Calculated properties

- SiF$_{2}$* on Si-terminated TaSi$_{2}$(10$\bar{1}$2): rev-vdW-DF2 (remark: this method missed its lab check on binding energies) harmonic free energy of adsorption at 10 Pa (200 °C) -0.48 eV, harmonic free energy of adsorption at 10 Pa (300 °C) -0.24 eV, harmonic free energy of adsorption at 10 Pa (400 °C) 0.01 eV
- amorphous InGaZnO$_{4}$ cooled from the melt at 3 K/ps, O atom (bonded to 1 In and 1 Ga; 3.28 Å from the defect) at an O vacancy (charge 0; the missing O was bonded to 1 In, 1 Ga and 2 Zn; nearest metals Ga at 1.7 Å, Zn at 1.7 Å, In at 2.6 Å, Zn at 2.8 Å and Ga at 3.7 Å): r²SCAN (remark: such values missed their lab check; a learned potential made the glass) quadrupole coupling C_Q of ¹⁷O 5.11 MHz, field-gradient asymmetry η 0.75
- In in place of one Ir atom 2.2 Å below the Ir(111) surface: BEEF-vdW on rescaled rev-vdW-DF2 geometries (remark: the same calculation in rev-vdW-DF2 missed its lab check on pure metals) substitution energy (In taken from gaseous InH3 minus 3/2 H2, Ir returned to solid Ir) -1.51 eV, segregation energy (from the like site 4.4 Å deep, negative if this site is favored) -0.29 eV
- hydroxylated m-HfO$_{2}$($\bar{1}$11), OH_t = 2.3 nm⁻² and OH_br = 2.3 nm⁻² (t = terminal, br = bridging), reaction O-H* + Hf(OiPr)4 → O-Hf(OiPr)3* + iPrOH (first ligand exchange), lateral cell area of 1.31 nm²: r²SCAN+rVV10 (remark: this method missed its lab check on barriers) activation barrier (from the adsorbed state) 0.63 eV, transition-state energy (relative to the separated reactants) -3.51 eV, reverse barrier (from the adsorbed products) 0.07 eV, overall barrier (largest rise from any state to a later one, desorption included) 0.88 eV
- rutile TiO$_{2}$ supercell (8 formula units) with 1 Ga and 1 Sb substituting for Ti atoms, most stable configuration found, fully relaxed cell, orthorhombic Imm2, parent rutile axes with a ≤ b: PBEsol (remark: not checked against measurements; undoped rutile TiO2 comes out much too soft; includes local shifts around the defects) mean polar displacement of Ti along a 0.000 Å, mean polar displacement of Ti along b 0.000 Å, mean polar displacement of Ti along c 0.051 Å
- gas-phase ion-pair formation e⁻ + Ag(CNMe) → Ag⁺ + CNMe⁻ (as loosely held pieces) + e⁻, CNMe: methyl isocyanide: r²SCAN-D4//ωB97X-D3(BJ) (remark: not checked against measurements) thermochemical threshold energy at 0 K 8.35 eV
- transition state in the aqueous cleavage of the Si-O bond of Si(CH3)3-OSi(OH)3 (a cluster model of a silylated oxide or low-k film) by HF2⁻ with NH4⁺, 3 further explicit waters, etchant at 1 mol/L, its parts already together, direct path with no adduct; at this point: Si-F forms, Si-O breaks and H transfer: B3LYP-D4/C-PCM Si-O distance (bond to the leaving group) 2.025 Å, magnitude of the imaginary frequency 197 cm-1, Si-F distance (forming bond) 1.873 Å, angle between the forming bond and the bond to the leaving group 177 degrees
- a C dangling bond (backed by three Si) with added F near the interface of SiO2 on the polar faces of 4H-SiC (model 3), 0.9 Å into the 4H-SiC from interface 2, the C face, (000-1), of 4H-SiC against SiO2: r²SCAN (remark: one site in one model; the site was built around H, so may be tight; a lower structure may be missing; not checked against measurements) binding energy (positive if bound) relative to a free F atom (charge 0 before and after) 4.09 eV, binding energy (positive if bound) relative to a free F atom (Fermi level at the VBM of 4H-SiC) 4.09 eV, binding energy (positive if bound) relative to a free F atom (Fermi level at mid-gap of 4H-SiC) 4.09 eV, binding energy (positive if bound) relative to a free F atom (Fermi level at the CBM of 4H-SiC) 2.90 eV
- the gas-phase reaction GeCl2(OMe2) → GeCl2 + Me2O: a collision-limit estimate on ωB97M-V//PBE0-D3(BJ) (remark: not checked against measurements) log10 of an upper bound on the high-pressure rate constant in s⁻¹ (200 °C) 10.4, log10 of an upper bound on the high-pressure rate constant in s⁻¹ (300 °C) 11.6, log10 of an upper bound on the high-pressure rate constant in s⁻¹ (400 °C) 12.5
- Hf in place of one Ta atom 4.0 Å below the Al-terminated Al3Ta(110) surface: rev-vdW-DF2 height of Hf above the clean surface's top atoms -3.95 Å, displacement of Hf from the lattice site 0.02 Å, distance from Hf to the nearest Al 2.74 Å, Bader charge of Hf 0.47 e, largest displacement of a host atom 0.07 Å
- amorphous SiO2 with 4.1 OH per nm², reaction AcOH → OAc* + H* (by O-H scission, opening one of the surface's Si-O bonds; AcOH = acetic acid), 1.45 nm² cell: r²SCAN+rVV10 (remark: this method missed its lab check on barriers; a lower path may exist; one patch of a glass that a learned potential made; the slab has a lower form) activation barrier (from the adsorbed state) 1.51 eV, transition-state energy (relative to the separated reactants) 0.41 eV
- pseudomorphic Ru/Au(110), film thickness 1 ML: r²SCAN+rVV10 work function 4.23 eV, shortest distance from the first layer to substrate Au 2.71 Å, Bader charge per atom of the first layer 0.34 e, magnitude of the top layer's Hirshfeld spin moment per atom 2.44 μB, top layer's d-band centre relative to the Fermi level -1.32 eV